Calculations on substitutional C (C_Ta) in the off-centre configuration in Ta in Im-3m with LAK + defect scattering theory yield a dρ_0/dc (c → 0) of 10.1 μΩ cm per at.%. With HSE06 (relaxed in HSE06), we obtain for F on O's site in amorphous InGaZnO4 of low density (5.53 g/cm³) (at an O site originally bonded to Ga at 1.86 Å, Zn at 1.96 Å, In at 2.11 Å) (remark: a learned potential made the glass; not checked against measurements; one site in one model) a V_O filling energy per ½F2 (charge 0 vacant, +1 occupied, εF at the CBM, negative if energy is released) of -4.39 eV and a V_O filling energy per ½F2 (charge +2 vacant, +1 occupied, εF at the CBM, negative if energy is released) of -4.63 eV. Calculations on YNi4Si in Cmmm (averaged over orientations, single crystal with fully diffuse surfaces, with the a axis shorter than b) with r2SCAN + SOC + a Boltzmann size-effect model (remark: not checked against measurements; its bulk resistivity comes from a calculation that missed its lab check) yield a 295 K resistivity of a square nanowire, 5 nm × 5 nm cross-section of 39.1 μΩ-cm, a 295 K resistivity of a square nanowire, 10 nm × 10 nm cross-section of 27.1 μΩ-cm, a 295 K resistivity of a square nanowire, 20 nm × 20 nm cross-section of 21.1 μΩ-cm and a 295 K resistivity of a square nanowire, 50 nm × 50 nm cross-section of 17.6 μΩ-cm. With ωB97M-V//ωB97X-D3(BJ), we obtain for the gas-phase abstraction pathway from Si2H6 + H to SiH3SiH2 + H2 (remark: this method missed its lab check on activation energies) a ΔH‡ (298 K, doublet path, vs. separated reactants) of 11.8 kJ/mol. Calculations on an In atom (neighbours O at 2.14, 2.14, 2.15 and 2.16 Å; nearest metal In at 3.15 Å; 1.99 Å from the defect) with the most spin in its sphere at an O vacancy (charge +1; the missing O was bonded to 4 In; nearest metals In at 2.0 Å, In at 2.3 Å, In at 2.4 Å, In at 2.6 Å and In at 3.7 Å) in amorphous mixed oxide of indium, gallium and zinc in the atomic proportions 5:1:3 with HSE06 on r2SCAN geometries (remark: not checked against measurements; a learned potential made the glass; it may ionize in a larger cell; this method's Ga and In couplings were 30 to 70% too small in two measured radicals; the isotropic part lacks core polarization; this form is never the stable one in HSE06) yield a ¹¹⁵In isotropic hyperfine coupling constant of 3587 MHz, a principal ¹¹⁵In hyperfine coupling constant of least magnitude of 3489 MHz, a principal ¹¹⁵In hyperfine coupling constant of intermediate magnitude of 3491 MHz and a ¹¹⁵In HFCC (largest-magnitude principal component) of 3782 MHz. With r2SCAN-D4//ωB97X-D3(BJ), we obtain for the exchange reaction MoOCl3(g) + SiH(CH3)3(g) → MoH(O)Cl2(g) + SiCl(CH3)3(g) (remark: not checked against measurements) a ΔH‡ (298 K, doublet path, vs. separated reactants) of 19.6 kJ/mol. With ωB97M-V//r2SCAN+rVV10, we obtain for the reaction O-H* + O-SiHCl2* → (O)2SiHCl* + HCl (later ligand exchange; following O-H* + SiHCl3 → O-SiHCl2* + HCl; the grafted Si is bonded to one O of the surface) on amorphous SiO2 with an areal OH density of 4.1 groups/nm² (1.45 nm² cell) (remark: r2SCAN+rVV10 missed its lab check on barriers; one patch of a glass that a learned potential made) an E_act of 1.10 eV, a backward barrier from the adsorbed products of 1.17 eV and an energetic span δE, max(Ej − Ei) with state j after state i, desorption included of 1.16 eV. With r2SCAN+rVV10//rev-vdW-DF2, we obtain for N(CH3)3 adsorbed on the Al/Ni termination of NiAl(110) (remark: the same calculation in rev-vdW-DF2 missed its lab check on binding energies) a ΔG_ads (harmonic approximation, 200 °C, 10 Pa) of 0.18 eV, a ΔG_ads (harmonic approximation, 300 °C, 10 Pa) of 0.43 eV and a ΔG_ads (harmonic approximation, 400 °C, 10 Pa) of 0.68 eV. With scalar-relativistic Hartree-Fock, we obtain for an isolated system of one neutral iodine atom and one neutral hafnium atom (lowest electronic state found, head-on collision, by centre-of-mass energy) (remark: not checked against measurements; lacks spin-orbit coupling, which matters here) a minimum internuclear distance at a collision energy of 1 eV of 2.153 Å, a minimum internuclear distance at a collision energy of 3 eV of 2.059 Å, a minimum internuclear distance at a collision energy of 10 eV of 1.864 Å, a minimum internuclear distance at a collision energy of 30 eV of 1.607 Å, a minimum internuclear distance at a collision energy of 100 eV of 1.283 Å and a minimum internuclear distance at a collision energy of 300 eV of 1.004 Å. Calculations on dissociative electron attachment to gas-phase SOCl yielding Cl⁻ and SO with ωB97M-V//ωB97X-D3(BJ) (remark: not checked against measurements) yield a thermodynamic threshold energy at 0 K of -1.21 eV. With r2SCAN+rVV10 on r2SCAN geometries, we obtain for one impact of a neutral 35 eV Ar atom on Si(100)-(2×1), with one F on each dimer atom (incident along the normal, on a line that passes 1.31 Å from Si 2.5 Å below the top and 0.63 Å from Si 3.9 Å below the top, slab at 0 K) (remark: not checked against measurements; one trajectory, not a mean) a lasting energy change (of the relaxed slab holding the Ar and whatever left it, at rest, over the untouched slab and the free projectile) of 5.81 eV. With r2SCAN, we obtain for an In atom (bonded to 6 O; 2.81 Å from the defect) at interstitial H (charge +1; as a hydroxyl; nearest metals Ga at 2.6 Å, In at 2.6 Å, Ga at 2.7 Å, In at 2.8 Å and In at 3.0 Å) in amorphous In-Ga-Zn oxide (In:Ga:Zn = 2:3:1) (remark: not checked against measurements; a learned potential made the glass; without the cell's charged background, about 0.2 eV higher per unit of positive charge; with the core hole its sign may differ) an In 1s binding energy shift in the initial-state approximation, relative to the In mean in the pristine film of 0.30 eV and an initial-state In 1s core-level binding energy shift relative to the same atom in the defect-free structure of 0.34 eV. With r2SCAN, we obtain for GaN with 16.7% cation-site Gd doping in the layered-hexagonal (h-BN-type) phase, layers held planar (clamped to the wurtzite phase's (0001) plane at 0% biaxial strain, one quasi-random Ga40Gd8N48 cell) (remark: not checked against measurements) a total energy relative to the wurtzite-structure film of 450.2 meV per formula unit. With rev-vdW-DF2, we obtain for the reaction iPr-amd* → CH3CH(CH3)NCCH3* + CH3CH(CH3)N* on Si-terminated CoSi2(111) (iPr-amd: N,N'-diisopropylacetamidinate) (remark: this method missed its lab check) an activation energy from the adsorbed reactant of 0.92 eV. With RPBE//rev-vdW-DF2, we obtain for hydrogen adatom on silicon-precovered ruthenium (0001) (15.7 × 10¹⁴ Si atoms/cm²) (1.59 nm² cell) (remark: the same calculation in rev-vdW-DF2 missed its lab check on clean surfaces; the search may have missed a lower arrangement of the layer; the clean surface's cell may differ in width) a shift in adsorption energy vs. the clean surface (positive if weaker) of 0.17 eV. Calculations on Bi_Se defect in a free-standing 2H-WSe2 monolayer with HSE06 (remark: a lower bound, as the guest's own compounds aren't counted; not checked against measurements) yield an uncharged-defect formation energy (W-rich, μ_Bi from solid Bi) of 1.70 eV and an uncharged-defect formation energy (Se-rich, μ_Bi from solid Bi) of 2.67 eV. With r2SCAN+rVV10, we obtain for wurtzite AlN with Mg on 4.17% of the cation sites and V on 2.08% of the cation sites (stress-free, one quasi-random Al45Mg2VN48 cell, uniform polarization reversal through the layered hexagonal structure) a VTS per cation of 19.80 Å3, a c/a at the transition state of 1.310 and a calculated band gap (at the transition state) of 0.80 eV. Calculations on the gas-phase dissociative ionization e⁻ + CoCp(C2H4)2 → CoCp(C2H4)⁺ + C2H4 + 2 e⁻ with PBE0-D3(BJ)//ωB97X-D3(BJ) (remark: not checked against measurements; the double hybrid and the other functionals disagree) yield a thermodynamic threshold energy at 0 K of 7.21 eV. With HSE06 on r2SCAN+rVV10 geometries, we obtain for polar Pca2₁ HfO2 containing Ca on 6.25% of cation sites together with compensating O-site vacancies on 3.12% of O sites (stress-free, one quasi-random Hf30Ca2O62 cell, uniform polarization reversal through the tetragonal structure) (remark: the tetragonal structure is distorted) a calculated band gap (at the transition state) of 5.42 eV. With r2SCAN, we obtain for Si substituting for Al at the Σ5 (310)[001] symmetric tilt grain boundary in L1_2-Al3Sc (one solute atom per 1.06 nm²) (remark: not checked against measurements) a free-surface minus interface segregation energy per solute atom (Rice-Wang, negative = embrittling), with the most stable site on either fracture surface of -0.27 eV, a change in work of separation per area, solute in the most favourable surface site on either side of the fracture of -0.04 J/m^2 and a free-surface segregation energy ΔE_seg^FS in Al3Sc, relative to the solute on a substitutional bulk site, for the most stable site on either fracture surface (negative = segregation favored) of -0.82 eV. With LAK + defect scattering theory, we obtain for F in an interstitial position (F(i)) in TiSi2 in Fddd (with a the shortest axis and c the longest) (remark: not checked against measurements; a host atom left its site as it relaxed) a direction-averaged residual resistivity per atomic percent in the dilute limit of 21.8 μΩ cm per at.%. With HSE06 on r2SCAN geometries, we obtain for an O atom (neighbours Zn at 1.97 Å (which has 4 O), Zn at 1.99 Å (4 O), Zn at 2.00 Å (4 O), Zn at 2.06 Å (4 O); 2.39 Å from the defect) at interstitial H (charge 0; as H on metal; nearest metals Zn at 1.7 Å, Zn at 2.0 Å, Zn at 2.0 Å, Zn at 2.7 Å and Zn at 3.1 Å) in indium zinc oxide (amorphous, 1 In per 3 Zn) (remark: a learned potential made the glass; the structure isn't a minimum in HSE06; this form is never the stable one in HSE06) a s-like net spin within the atom's PAW radius of 0.005 electrons and a p-orbital spin population in the atom's PAW sphere of 0.075 electrons. Calculations on one added water molecule (whole or as two hydroxyls) in amorphous In-Ga-Zn oxide (In:Ga:Zn = 1:3:2) (charge 0, as two hydroxyls, with O bonded to Ga at 1.86 Å, Zn at 1.94 Å, and O bonded to Ga at 1.87 Å) with r2SCAN (remark: a learned potential made the glass) yield a harmonic frequency of the defect's highest localized mode with the host clamped of 3392 cm⁻¹ and a Bader charge averaged over those O atoms of -1.29 e. Calculations on [SiO(C2H5O2)(OH)2]− in water (tetrahedral, singlet, ligand bound by 1 alcohol O, protonated at alcohol O; ligand, in any protonation state: ethylene glycol) with B3LYP-D4/C-PCM with no outer waters yield an O-H bond distance (most positive H) of 0.968 Å, a vibrational ZPE of 282.2 kJ/mol and a ligancy of Si of 4. Calculations on gaseous AlH3(NH2Me) with PBE0-D3(BJ) yield a d(Al-H), centre to ligand of 1.604 Å, a d(Al-N), centre to ligand of 2.045 Å, a central Al atomic charge from intrinsic atomic orbitals of 0.53 e and a q_Bader(Al), central atom of 2.27 e. With LAK on r2SCAN geometries, we obtain for an In atom (bonded to 5 O and 1 H; to 6 O without the defect; 1.92 Å from the defect) at interstitial H (charge -1; as H on metal; nearest metals Zn at 1.6 Å, In at 1.9 Å, Ga at 2.8 Å, In at 2.9 Å and In at 2.9 Å) in amorphous In-Ga-Zn oxide (In:Ga:Zn = 1:2:1) (remark: such values missed their lab check, which had only other elements; a learned potential made the glass; usually not the lowest form at this charge) a C_Q(¹¹⁵In) of 109 MHz. With PBEsol on r2SCAN geometries, we obtain for V on W's site in amorphous WN (mean over sites) (remark: not checked against measurements; a learned potential made the glass) a substitution energy with bulk V and bulk W as reference states of -1.25 eV. Calculations on the reaction MoO2(acac)2(g) + 9 H2(g) → Mo(s) + 5 C2H4(g) + 6 H2O(g) (acac: acetylacetonate) with ωB97M-V with measured sublimation enthalpies (remark: this method missed its lab check) yield a change in enthalpy on reaction, ΔH, at 298 K of -0.25 eV. Calculations on the aqueous Ge(OH)2F-OSiH3 + H3PO4 reaction (Ge–O cleavage, SiGe oxide cluster model) (3 further explicit waters, etchant at 1 mol/L, associative path) with LC-ωPBE-D3(BJ)/SMD//B3LYP-D4 (remark: this method missed its lab check) yield a maximum Gibbs energy rise from the reactants or any minimum to a later transition state at 25 °C of 49.0 kJ/mol and a log10 of the Eyring rate constant per bond (s⁻¹) at 25 °C and 1 M etchant of 4.2. Calculations on an isolated system of one neutral fluorine atom and one neutral magnesium atom (lowest electronic state found, head-on collision, by centre-of-mass energy) with scalar-relativistic r2SCAN (remark: not checked against measurements) yield a minimum internuclear distance at a collision energy of 1 eV of 1.285 Å, a minimum internuclear distance at a collision energy of 3 eV of 1.239 Å, a minimum internuclear distance at a collision energy of 10 eV of 1.133 Å, a minimum internuclear distance at a collision energy of 30 eV of 0.977 Å, a minimum internuclear distance at a collision energy of 100 eV of 0.716 Å and a minimum internuclear distance at a collision energy of 300 eV of 0.4916 Å. With r2SCAN, we obtain for Cu on Al's site in Mo3Al in Pm-3n (remark: not checked against measurements) a formation energy above that of the most favorable Cu site, at the Mo-rich extreme where the formation energy of a native defect falls to zero of 0.00 eV, a formation energy above that of the most favorable Cu site, at the Al-rich extreme where the formation energy of a native defect falls to zero of 0.43 eV and an E_f − E_f,min for Cu sites at mid-range chemical potentials of 0.00 eV. Calculations on the reaction Cl* + H* → HCl(g) (recombinative desorption) at the two atoms of one dimer (Si-Cl and Si-H) on Si(001)-(2×1):H with one Ga atom in the nearest like top-layer position not directly bonded to the reaction site, which is itself not part of the H coverage (no H on Ga, 2.36 nm² cell) with r2SCAN+rVV10 (remark: not checked against measurements) yield an overall reaction energy, products separated of 3.03 eV, a ΔEr to the adsorbed product state, prior to desorption of 2.79 eV and a desorption energy of the gaseous product of 0.24 eV.